the SiHCl adsorbate on Rh(100) was studied in optB88-vdW//rev-vdW-DF2 (remark: the same calculation in rev-vdW-DF2 missed its lab check), where its E_f [SiH₄(g)/HCl(g)/H₂(g) reference] equals -2.78 eV.
Within HISS, Ga on As's site near the interface of HfO2 on GaAs(110) (7.3 Å into the GaAs from interface 1, the upper (110) face of GaAs against HfO2, at a site bonded to 4 Ga, Fermi level at the VBM of GaAs, against α-Ga and grey As) (remark: one site in one model; a hybrid's energy for a metal is a doubtful reference; not checked against measurements) is found to have a defect formation energy in charge state +2 of 3.03 eV, a defect formation energy in charge state +1 of 2.85 eV, a defect formation energy in charge state 0 of 2.96 eV, a defect formation energy in charge state -1 of 3.42 eV and a defect formation energy in charge state -2 of 4.25 eV.
Within HISS, oxygen interstitial close to the amorphous HfO₂/amorphous InGaZnO₄ interface (1.1 Å into the amorphous HfO2 from interface 2, bonded to 1 Hf + 1 O + 1 Zn at charge +2, bonded to 3 Hf at charge -2, Fermi level at the VBM of amorphous InGaZnO4, against O2 molecules) (remark: one site in one model; its depth differs with its charge; not checked against measurements) is found to have a defect formation energy in charge state +2 of -2.34 eV and a defect formation energy in charge state +1 of -0.36 eV.
Ir(cyclo[CH₂CHCHCHCHCH]) adsorbed at the (100) face of Ir was studied in optB88-vdW//rev-vdW-DF2 (remark: the same calculation in rev-vdW-DF2 missed its lab check), where its ΔEf (vs. Ir(s), CH₄(g), H₂(g)) equals 4.73 eV.
oxygen interstitial (O_i) in amorphous Ga-Zn oxide with Ga:Zn = 1:2 (at a site where it rests at charge 0 as a peroxide ion, with O bonded to Zn at 1.97 Å, Ga at 2.21 Å, Zn at 2.24 Å, and O bonded to Zn at 1.93 Å, Zn at 2.00 Å, Fermi level at the conduction band minimum, against ½O2) was studied in HSE06 (relaxed in HSE06) (remark: a learned potential made the glass; not checked against measurements, and a related check on crystals missed; one site in one model; a lower form of another sort isn't counted), where its formation energy in charge state -1 equals 0.16 eV.
Within optB88-vdW//rev-vdW-DF2, adsorbed SiF₂CH₃ on Co/Si-terminated CoSi₂(110) (remark: the same calculation in rev-vdW-DF2 missed its lab check) is found to have an energy of formation from CH₄(g), SiH₄(g), HF(g) and H₂(g) of -3.25 eV.
Al(N(CH3)2)(hfac) adsorbed on Al/Cu-terminated θ-CuAl2(101) (hfac: hexafluoroacetylacetonate) was studied in rev-vdW-DF2 (remark: this method missed its lab check), where its ΔEf relative to Al(s), CH₄(g), NH₃(g), H₂O(g), HF(g) and H₂(g) equals 7.31 eV.
Within rev-vdW-DF2, atomic Ta on Si-terminated TaSi₂(101̄2) with 15.7 Si per nm² preadsorbed (cell cross-section 1.53 nm^2) (remark: this method missed its lab check on clean surfaces; the surface itself rearranges; the layer rearranges into a lower form than its reference; an adsorbed state may be short-lived; the layer is metastable) is found to have an E_f vs. bulk Ta of -0.02 eV and a ΔΔE_ads vs. clean surface (positive = weaker binding) of -0.94 eV.